Simulation summary

At the r2SCAN+U+rVV10 level, NaFe2I2Br6 (space group P-1) shows a CBM effective mass of 1.70 m₀.